DFT results

PbRuF6 (P-1) by r²SCAN -> electron mass (at 18° from c) 6.8 m_e, electron mass (at 25° from b) 10 m_e, electron mass (at 8° from the normal to the bc plane) 15 m_e
Sr2BiPuO6 (No. 12) by r2SCAN shifted to the HSE06 gap -> refractive index at 589 nm (at 10° from b) 2.39, refractive index at 589 nm (at 8° from c) 2.42, refractive index at 589 nm (at 44° from a) 2.46
YCuGa2 (No. 63) by r²SCAN -> unscreened plasma energy of free electrons 4.13 eV, least unscreened plasma energy over polarisations 3.83 eV, lowest plasmon 14.14 eV, sunlight absorbed by an opaque piece 44 %, daylight through a 10 nm film 19 %, width of hyperbolic range 0.00 eV
LaZrNi2As2 (No. 164) by r²SCAN -> nearest neighbours (Ni–As) 2.31 Å, nearest neighbours (Zr–Ni) 2.82 Å, nearest neighbours (La–As) 3.13 Å